Calculated properties

Q: What does DFT (PBEsol) give for PbZnS2 (space group Cm)?
A: The smallest interatomic separation is 2.237 angstrom.

Q: What does r2SCAN meta-GGA give for NiNbO4 (space group P2/c)?
A: The smallest interatomic separation is 1.868 angstrom.

Task: estimate the DFT (PBEsol) result for In$_3$Al$_2$P$_3$As$_2$ (space group No. 8).
Answer: smallest interatomic separation 2.365 angstrom

Q: What does DFT-LDA give for Bi$_3$SbS$_2$Te$_4$ (space group No. 8)?
A: The smallest interatomic separation is 2.577 angstrom.